Computed values

trigonal In3Al2GaN6 (No. 157) | PBEsol | hole mass (harmonic mean over directions): 0.336 m_e